Computed values

| Formula | Symmetry | Method | Remark | Magnetic moment [μB per atom] |
|---|---|---|---|---|
| Lu2RuO5 | #12 | r²SCAN | the magnetic order is undecided | 0.12 |
| Sc2B3N5 | #4 | r²SCAN | - | 0.00 |
| Sc3AlO | Pm-3m | r²SCAN | - | 0.00 |
| Ru3Se5F2 | #29 | r2SCAN+rVV10 | - | 0.02 |
| BaSr3Ag4Bi4 | P2/m | r2SCAN+rVV10 | - | 0.00 |
| Mg2Rh5ZnB2 | #127 | r²SCAN | - | 0.00 |
| TiIr2O6 | Pnnm | r²SCAN | the magnetic order is undecided | 0.00 |
| YSbO3 | #62 | r²SCAN | - | 0.00 |
| Ba2Ag5O6 | #123 | r²SCAN | - | 0.00 |
| La2ScSi | #139 | r²SCAN | the magnetic order is undecided | 0.14 |
| zinc aluminum sulfide (ZnAl2S4) | #146 | r²SCAN | - | 0.00 |
| Li16Cu8V7O28(PO4) | #1 | r2SCAN+U | - | 0.00 |
| AgBiRuO4 | #1 | r2SCAN+rVV10 | - | 0.00 |
| VCr2P3 | #193 | r²SCAN | - | 0.00 |
| Ba3ScInN4 | #52 | r2SCAN+rVV10 | - | 0.00 |
| SrCaAu2As2 | P-3m1 | r²SCAN | - | 0.00 |